crystal & case & functional & remark & solution energy of Mg taking up rock-salt MgO and giving off monoclinic HfO2 [eV per Mg] \\
\hline
free-standing (-111) slab of monoclinic (P21/c) Hf0.5Zr0.5O2 with 6 cation layers & plane-by-plane Hf–Zr alternation, no passivation, Mg_Hf ×1 and V_O ×1 per 44 Å², dopants in the second cation plane & one-shot HSE06 on r²SCAN+rVV10 orbitals and geometries & not checked against measurements; includes a move of the O vacancy to the surface & 1.242 \\